Sr12PdSn5O24 (P-1), (2-21) surface
functional: r²SCAN
γ_surf: 1.07 J/m²

tetragonal In₂AgZrTh₄(101) surface (I4/mcm)
functional: r²SCAN
γ_surf: 1.21 J/m²

tetragonal Ta₂La₂O₇Cl₂ (P4₂/m)
functional: GGA-PBEsol
mean atomic volume: 15.9 Å³/atom

B2 ScIr (Pm-3m), (110) surface
functional: r²SCAN
E_vac − E_F: 4.18 eV

orthorhombic Bi₅AgNi₄(100) surface (Cmcm), nonmagnetic calculation
functional: r2SCAN+rVV10
γ_surf: 0.84 J/m²

Ba6Hf3O10(O2)2 (C2/c)
functional: r2SCAN+rVV10, with faces that a learned potential relaxed and DFT didn't
5 nm particle formation energy from slabs optimized with a machine learning potential rather than DFT: -3.119 eV/atom

CaAuC3 (P-3m1)
functional: r²SCAN
computed band-gap energy: 0.00 eV

tetragonal RhCr₂O₆(110) surface (P4₂/mnm)
functional: r²SCAN
E_vac − E_F: 6.18 eV